amorphous Al2O3 with 7.2 F/nm², reaction Al(Me2amd)* + F* + H(Me2amd)(g) → Al(Me2amd)2* + HF(g) (Me2amd = N,N'-dimethylacetamidinate) at a top Al atom (originally bonded to 2 O and 2 F), 1.11 nm² cell / r2SCAN+rVV10 (remark: not checked against measurements; crowded by its periodic images; one patch of a glass that a learned potential made; the surface is metastable, as it has a lower form) / reaction energy of the ligand uptake step 0.57 eV
amorphous HfO2 with 6.7 F/nm², reaction Hf* + F* + C2H6(g) → Hf(C2H5)* + HF(g) at a top Hf atom (originally bonded to 5 F and 1 O), 1.19 nm² cell / rev-vdW-DF2//r2SCAN+rVV10 (remark: not checked against measurements; one patch of a glass that a learned potential made; the surface is metastable, as it has a lower form) / reaction energy of the ligand uptake step 2.29 eV
(100) facet of LiF, reaction Li* + F* + Hacac(g) → Li(acac)* + HF(g) at a top Li atom (originally bonded to 5 F), 1.18 nm² cell / r2SCAN+rVV10 (remark: not checked against measurements) / reaction energy of the ligand uptake step 1.04 eV
fluorinated rutile SnO2(110), with 9.3 F per nm², reaction Sn* + F* + HCl(g) → SnCl* + HF(g) at a top Sn atom (originally bonded to 5 O and 1 F), 1.29 nm² cell / rev-vdW-DF2//r2SCAN+rVV10 (remark: not checked against measurements; sensitive to the slab's thickness) / reaction energy of the ligand uptake step -0.25 eV
GaF3(01-12) with one added GaF3 unit, reaction Ga(hfac)* + F* + Hhfac(g) → Ga(hfac)2* + HF(g) at the added Ga atom (originally bonded to 6 F), 2.01 nm² cell / RPBE//r2SCAN+rVV10 (remark: not checked against measurements) / reaction energy of the ligand uptake step 0.09 eV
F-terminated bixbyite Y2O3(111) (3.1 F nm⁻²), reaction Y* + F* + CH4(g) → Y(CH3)* + HF(g) at a top Y atom (originally bonded to 3 O and 3 F), 1.94 nm² cell / HSE06-D3(BJ)//r2SCAN+rVV10 (remark: not checked against measurements) / reaction energy of the ligand uptake step 2.88 eV
clean m-HfO2(-111), reaction Hf(CF3COO)* + CF3COOH(g) → Hf(CF3COO)2* + H* (on O) at a top Hf atom (originally bonded to 6 O), 1.31 nm² cell / HSE06-D3(BJ)//r2SCAN+rVV10 (remark: not checked against measurements; a state may be metastable) / reaction energy of the ligand uptake step -1.89 eV
β-ZrF4(100), reaction Zr(CF3COO)2* + F* + CF3COOH(g) → Zr(CF3COO)3* + HF(g) at a top Zr atom (originally bonded to 6 F), 1.54 nm² cell / rev-vdW-DF2//r2SCAN+rVV10 (remark: not checked against measurements) / reaction energy of the ligand uptake step -0.08 eV
(10-14) facet of CoCl2, reaction Co(OCH3)* + Cl* + CH3OH(g) → Co(OCH3)2* + HCl(g) at a top Co atom (originally bonded to 5 Cl), 1.49 nm² cell / rev-vdW-DF2//r2SCAN+rVV10 (remark: not checked against measurements) / reaction energy of the ligand uptake step 0.29 eV
surface-fluorinated wurtzite ZnO(10-10), θ(F) = 11.9 nm⁻², reaction Zn* + F* + Hacnac(g) → Zn(acnac)* + HF(g) (acnac = 4-iminopent-2-en-2-olate) at a top Zn atom (originally bonded to 4 F and 1 O), 1.34 nm² cell / rev-vdW-DF2//r2SCAN+rVV10 (remark: not checked against measurements; the surface is metastable, as it has a lower form) / reaction energy of the ligand uptake step -0.37 eV
LaF3(0001), reaction LaI2* + F* + SiI4(g) → LaI3* + SiFI3(g) at a top La atom (originally bonded to 9 F), 1.33 nm² cell / RPBE//r2SCAN+rVV10 (remark: not checked against measurements) / reaction energy of the ligand uptake step -0.21 eV
(010) facet of YF3, reaction Y(hfac)2* + F* + Hhfac(g) → Y(hfac)3* + HF(g) at a top Y atom (originally bonded to 8 F), 1.66 nm² cell / RPBE//r2SCAN+rVV10 (remark: not checked against measurements; a state may be metastable; crowded by its periodic images) / reaction energy of the ligand uptake step 2.34 eV
NiCl2(10-14), reaction Ni(CF3COO)* + Cl* + CF3COOH(g) → Ni(CF3COO)2* + HCl(g) at a top Ni atom (originally bonded to 5 Cl), 1.44 nm² cell / HSE06-D3(BJ)//r2SCAN+rVV10 (remark: not checked against measurements) / reaction energy of the ligand uptake step 0.39 eV
bare bixbyite In2O3(111), reaction In(dmae)* + Hdmae(g) → In(dmae)2* + H* (on O) (dmae = 2-dimethylaminoethoxide) at a top In atom (originally bonded to 5 O), 1.78 nm² cell / HSE06-D3(BJ)//r2SCAN+rVV10 (remark: not checked against measurements; a state may be metastable) / reaction energy of the ligand uptake step -0.78 eV
bare CaO(100) surface, reaction Ca(acac)* + Hacac(g) → Ca(acac)2* + H* (on O) at a top Ca atom (originally bonded to 5 O), 1.37 nm² cell / rev-vdW-DF2//r2SCAN+rVV10 (remark: not checked against measurements) / reaction energy of the ligand uptake step -1.88 eV
α-AlF3(01-12) at its fivefold site, reaction Al* + F* + Al(CH3)3(g) → Al(CH3)* + AlF(CH3)2(g) at a top Al atom (originally bonded to 5 F), 1.92 nm² cell / RPBE//r2SCAN+rVV10 (remark: not checked against measurements; a state may be metastable) / reaction energy of the ligand uptake step 0.77 eV